According to PBEsol on HSE06 geometries, V_Si-N_C in zinc-blende carborundum (3C polytype, charge -1, spin 1, about C3v symmetry, nucleus: Si with 4 C at 1.88 to 1.89 Å, 4.66 Å from the atom with the most spin, mean of 6 alike) (remark: the isotropic part lacks core polarization) has an isotropic ²⁹Si hyperfine coupling a of -1.92 MHz and an axial ²⁹Si hyperfine coupling b (A∥ = a + 2b) of -0.47 MHz.

At the DD-PBE0 on HSE06 geometries level, Se_Si-N_Si in diamond cubic elemental silicon [Fd-3m, cubic] (charge 0, spin 1/2, about C3v symmetry, nucleus: Si with 1 N at 1.83 Å and 3 Si at 2.36 to 2.43 Å, 4.62 Å from the atom with the most spin, mean of 3 alike) (remark: the cell is far too small for this state; sensitive to the k-mesh; rough, as it's sensitive to the k-mesh; the isotropic part lacks core polarization) shows an isotropic ²⁹Si hyperfine coupling a of -4.63 MHz and an axial ²⁹Si hyperfine coupling b (A∥ = a + 2b) of -1.22 MHz.